| compound | symmetry | system | functional | remark | p-projected spin magnetization within the atom's PAW sphere [electrons] |
|---|---|---|---|---|---|
| HfZrO4 | Pc | La on Hf's site next to Y on Hf's site, polar orthorhombic phase, Hf and Zr in alternate (001) planes, charge -1, spin 1/2, about C1 symmetry, nucleus: O with 1 O at 2.13 Å, 1 Hf at 2.19 Å, 2 Zr at 2.19 to 2.28 Å and 1 Y at 2.38 Å, 2.13 Å from the atom with the most spin | hybrid DFT (HSE06) | this charge is never the stable one | 0.326 |
| HfO2 | No. 29 | Mg dopant on a Hf site, charge -1, spin 1/2, about C1 symmetry, nucleus: O with 3 Hf at 2.05 to 2.15 Å, 2.76 Å from the atom with the most spin | hybrid DFT (HSE06) | this charge is never the stable one; the electron may be partly the host's own | 0.021 |
| bixbyite In2O3 | No. 206 | pair made of a Zn dopant on an In site and a Sn dopant on an In site, charge +1, spin 1/2, on the In site with 6 O at a mean 2.19 Å and the In site with 6 O at a mean 2.19 Å, about C1 symmetry, nucleus: O with 3 In at 2.17 to 2.27 Å, with the most spin | hybrid DFT (HSE06) | a lower, rearranged state exists | 0.664 |
| rutile TiO2 | P42/mnm | Mg on Ti's site next to interstitial H, charge 0, spin 1/2, about C1 symmetry, nucleus: O with 3 Ti at 1.92 to 2.01 Å, 2.69 Å from the atom with the most spin | hybrid DFT (HSE06) | this charge is never the stable one | 0.020 |